Calculated properties

compound & symmetry & system & method & remark & result \\
\hline
iridium & Fm-3m & substrate-free layer, 0.96 nm thick, parallel to the (100) plane, 5 atomic layers, 300 K, current along [011], by projection on atomic spheres & r2SCAN & - & share of the ballistic conductance (layer 1 from the top) 22.0 %; share of the ballistic conductance (layer 2 from the top) 18.9 %; share of the ballistic conductance (layer 3 from the top) 18.1 % \\
elemental ruthenium & P6_3/mmc & substrate-free layer, 1.07 nm thick, parallel to the (0001) plane, 5 atomic layers, 300 K, current along [11-20], by projection on atomic spheres & r2SCAN & - & share of the ballistic conductance (layer 1 from the top) 25.5 %; share of the ballistic conductance (layer 2 from the top) 15.9 %; share of the ballistic conductance (layer 3 from the top) 17.1 % \\
titanium(III) nitride & Fm-3m & substrate-free layer, 2.99 nm thick, parallel to the (110) plane, 20 atomic layers, 300 K, current along [1-10], by projection on atomic spheres & r2SCAN & - & share of the ballistic conductance (layer 7 from the top, Ti/N) 5.2 %; share of the ballistic conductance (layer 8 from the top, Ti/N) 5.0 %; share of the ballistic conductance (layer 9 from the top, Ti/N) 4.8 %; share of the ballistic conductance (layer 10 from the top, Ti/N) 5.2 % \\
PtSi & Pnma & free-standing 1.19 nm thick (001) film, 16 atomic layers, both faces Si-terminated and cut 0.66 Å above the next Pt layer, 300 K, current along [010], by projection on atomic spheres & r2SCAN & - & share of the ballistic conductance (layer 7 from the top, Pt) 7.5 %; share of the ballistic conductance (layer 8 from the top, Si) 2.5 % \\
elemental rhodium & Fm-3m & unsupported nanowire of diameter 0.81 nm with its axis along [110], made, 10 atoms per repeat, 300 K, current along the wire, by projection on atomic spheres & r2SCAN & magnetic here, unlike the bulk, perhaps spuriously; functionals differ widely on its moments; a lower magnetic state may have been missed & share of the ballistic conductance (on the undercoordinated atoms) 77.0 % \\
Co & P63/mmc & free-standing 0.99 nm thick (0001) film, 5 atomic layers, 300 K, current along [11-20], by projection on atomic spheres & PBEsol & a lower magnetic state may have been missed & share of the ballistic conductance (layer 1 from the top) 22.2 %; share of the ballistic conductance (layer 2 from the top) 15.9 %; share of the ballistic conductance (layer 3 from the top) 23.5 %; share of the ballistic conductance (layer 4 from the top) 15.9 %; share of the ballistic conductance (layer 5 from the top) 22.3 % \\
ruthenium monoaluminide & Pm-3m & substrate-free layer, 1.81 nm thick, parallel to the (111) plane, 21 atomic layers, both faces Al-terminated, 300 K, current along [10-1], by projection on atomic spheres & r2SCAN & - & share of the ballistic conductance (layer 1 from the top, Al) 1.1 %; share of the ballistic conductance (layer 2 from the top, Ru) 11.4 %; share of the ballistic conductance (layer 3 from the top, Al) 0.4 %; share of the ballistic conductance (layer 4 from the top, Ru) 8.3 %; share of the ballistic conductance (layer 5 from the top, Al) 0.3 %; share of the ballistic conductance (layer 6 from the top, Ru) 8.6 % \\
gold & Fm-3m & substrate-free layer, 1.86 nm thick, parallel to the (100) plane, 9 atomic layers, 300 K, current along [011], by projection on atomic spheres & r2SCAN & - & share of the ballistic conductance (layer 1 from the top) 10.6 %; share of the ballistic conductance (layer 2 from the top) 10.7 %; share of the ballistic conductance (layer 3 from the top) 11.4 %; share of the ballistic conductance (layer 4 from the top) 11.6 %; share of the ballistic conductance (layer 5 from the top) 11.6 % \\